Calculated properties

Q: What does DFT (PBEsol) give for ordered Sc0.5Al0.5N (#166) (remark: without LO-TO splitting)?
A: The highest phonon wavenumber at q = 0 (without LO–TO splitting) is 739 cm⁻¹.

Task: estimate the GFN1-xTB (tight binding) result for WMoS2Se2 (#187) (ε_biax = -3.6% in the (0001) plane) (remark: doubtful: it relaxed to a cell whose proportions differ from the given one's by over 8%; without LO-TO splitting).
Answer: highest phonon wavenumber at q = 0 (without LO–TO splitting) 459 cm⁻¹

Q: What does DFT (PBEsol) give for rock-salt hafnium carbide (uniaxial strain ∥ [001]: +1.5%) (remark: without LO-TO splitting)?
A: The highest phonon wavenumber at q = 0 (without LO–TO splitting) is 464 cm⁻¹.

Q: What does DFT (PBEsol) give for GaAl2P3 (#119) ((100) in-plane biaxial strain of +2%, no out-of-plane cell relaxation) (remark: without LO-TO splitting)?
A: The highest phonon wavenumber at q = 0 (without LO–TO splitting) is 432 cm⁻¹.